Computed values

[LC-ωPBE-D3(BJ)/SMD//B3LYP-D4] the aqueous oxidation of the Ge-H bond of GeH3-H by H2O2, 3 further explicit waters, etchant at 1 mol/L, one-step oxidation (remark: this method missed its lab check; the change with temperature is unreliable; B3LYP-D4 and ωB97M-V disagree, so the saddle may be misplaced; ωB97M-V's barriers for Ge and SiGe are far above those from measured etch rates): log10(k_Eyring/s⁻¹) per bond at 80 °C with 1 mol/L etchant = -16.9
[DLPNO-CCSD(T)/CBS//B3LYP-D4 plus ωB97M-V/SMD solvation] OH⁻-induced splitting of Si(OSiH3)2F-OSiH3 (SiO2 model cluster) at its Si–O bond under aqueous conditions, 3 extra explicit H2O, [etchant] = 1 M, associative pathway (remark: this method missed its lab check; the change with temperature is unreliable): log10(k_Eyring/s⁻¹) per bond at 80 °C with 1 mol/L etchant = 4.0